Within PET-OMat-S (machine-learned potential), Mo_Ti⁰ (10-fold site) in orthorhombic B4 Mo2 Ti3 W1 in Amm2 (30-atom cell, from the pure elements) is found to have a formation energy of 0.16 eV.
Within HSE06, Te_i⁰ in hexagonal Te12 Th7 in P-6 (38-atom cell, Te-rich) (remark: doubtful: it includes the strain energy of another functional's geometry) is found to have a formation energy of 1.71 eV.
Within MACE-MPA-0 (machine-learned potential), Si_As (site 1 of 3) in rhombohedral As3 Ga5 P1 Sb1 in R3m (1 in 12) is found to have a substitution energy of 0.85 eV.
orthorhombic Cs1 K2 S2 Tl1 in Pmn21 was studied in PBEsol, where its formation energy equals -0.89 eV per atom.
V_Nb⁰ in orthorhombic Nb1 Sn1 Ti1 Zn1 in Pmmm (32-atom cell, from the pure elements) was studied in r2SCAN+SOC, where its formation energy equals 0.84 eV.
cubic Al4 Cu1 O8 Zn1 in F-43m was studied in r2SCAN+SOC, where its magnetic moment equals 0.07 μB per atom.
Within HSE06+D3(BJ), a sheet of Sn2ZnO3 in Pmn21 (2 layers) is found to have an electron affinity of 2.87 eV.
Within rVV10, W_Mo⁰ in monoclinic Mo1 S1 Se3 W1 in P21/m (24-atom cell, from the pure elements) is found to have a formation energy of 0.35 eV.